second intermediate species formed when an aqueous OH⁻ ion breaks the germanium–silicon bond of the SiGe model compound Ge(SiH3)(OH)F-SiH3, 3 further explicit waters, etchant at 1 mol/L, associative path; at this point: with the bond broken and a new group on the center | ωB97M-V/SMD//B3LYP-D4 | intrinsic atomic orbital (IAO) charge on the Ge center 1.37 e | IAO atomic charge on the departing Si atom -0.27 e
third transition state in the aqueous cleavage of the Ge-Ge bond of Ge(OH)2-Ge on an edge of a ten-atom cage cut from germanium and capped with H, as on a (100) face (a cluster model of germanium) by F⁻, 3 further explicit waters, etchant at 1 mol/L, associative path; at this point: H transfer | ωB97M-V/SMD//B3LYP-D4 | intrinsic atomic orbital (IAO) charge on the Ge center 1.39 e | IAO atomic charge on the departing Ge atom -0.17 e